Task: estimate the HSE06 hybrid DFT result for the (10-11) facet of RhPt3Pd3 (R-3, rhombohedral) (slab thickness = 11.4 Å).
Answer: DOS within ~0.2 eV of E_F 1.044 states/eV per atom

Task: estimate the HSE06 hybrid DFT result for the (11-20) facet of Zr4C2SbS (P-6m2, hexagonal) (slab thickness = 5.1 Å).
Answer: DOS within ~0.2 eV of E_F 0.331 states/eV per atom

Q: What does r2SCAN meta-GGA give for the (010) facet of BaCaFeN2 (C2/m, monoclinic) (slab thickness = 4.9 Å) (remark: not the ground state)?
A: The DOS within ~0.2 eV of E_F is 0.148 states/eV per atom, the spin polarization near the Fermi level is 97.57 % and the largest atomic spin magnetic moment is 2.117 μ_B.

Q: What does BEEF-vdW give for the (001) surface of Ta6WMo5 (Immm) (20.3 Å film)?
A: The DOS within ~0.2 eV of E_F is 0.766 states/eV per atom.